First-principles data

Calculations on HCO adsorbed on the (111) surface of rhodium precovered with 1.3 hfac per nm² (1.57 nm² cell, hfac: hexafluoroacetylacetonate) with rev-vdW-DF2 yield a smallest bond length between C of the adsorbate and Rh of the surface of 2.07 Å, a smallest bond length between O of the adsorbate and Rh of the surface of 2.07 Å, an internal C-H bond length of the adsorbate of 1.11 Å and an internal C-O bond length of the adsorbate of 1.29 Å.